Li2PtF6 [P42/mnm], (001) surface, 18.3 Å film
functional: rSCAN
electron affinity: 4.68 eV

MgCd2ZnTe2S2 [No. 1]
functional: PBEsol
density: 4.859 g/cm³
mean distance to the nearest neighbour: 2.479 Å
lattice constant a: 6.007 Å
lattice constant b: 6.031 Å
lattice constant c: 7.298 Å
mean distance from Te to its 4 nearest neighbours: 2.748 Å

ilmenite-type ZnSnO3 [R-3], (10-11) surface, 8.9 Å film
functional: PBE0@PBE
electron affinity: 5.16 eV

fcc Ir [Fm-3m]
functional: r²SCAN
density of states within about 0.4 eV of the Fermi level: 0.846 states/eV per atom

zirconium monogermanide (ZrGe) [No. 194], (10-10) surface plane, film 13.2 angstroms in thickness
functional: PBEsol
work function: 4.16 eV

CaMnSn [No. 129], (1 0 0) surface plane, film 11.1 angstroms in thickness
functional: r²SCAN
remark: not the ground state
density of states within about 0.2 eV of the Fermi level: 0.643 states/eV per atom
spin polarisation near the Fermi level: -19.80 %
largest spin moment on one atom: 3.992 μB

β′-molybdic oxide, neutral vacant molybdenum site (Va_Mo) (site 1 of 2), 32-atom host supercell, Mo-rich regime
functional: AM05
remark: doubtful: it includes the strain energy of another functional's geometry
formation energy: 10.31 eV

Nb2MoN3 [Cmcm], neutral C interstitial, 36-atom cell
functional: PBEsol
density of states within about 0.4 eV of the Fermi level: 0.318 states/eV per atom